* AlRbSbH (R3m, rhombohedral), (11-20) surface plane, film thickness 4.4 Å: sX-LDA electron affinity 2.06 eV
* InYSe2 (R3m, rhombohedral): r2SCAN B0 38 GPa
* Ga2Mn2Se5 (P-3m1, trigonal), nanosheet, thickness 1 layer: HSE06 (remark: not the ground state; doubtful) computed E_gap 0.62 eV
* trigonal Na3InCl6 (P-31c), (0001) surface, 18.5 Å film: PBEsol surface energy per unit area 0.10 J m-2